* Ta2Ni on diamond(111): DFT (r2SCAN) specific interface energy γ_i 2.28 J/m^2
* Fm-3m Au(110)/R-3c GaF3(10-14) stack: r2SCAN+rVV10 minimum interfacial distance 2.42 Å, interface dipole (ID) -2.76 eV
* film of Nb on AlGaN2(000-1): DFT (r2SCAN) specific interface energy γ_i -0.53 J/m^2
* P-6m2 TaN(10-11) on Pm-3m TiRe(111): r2SCAN+rVV10 work of separation per unit area 5.16 J/m^2, minimum interfacial distance 2.06 Å, interfacial contact potential -0.08 eV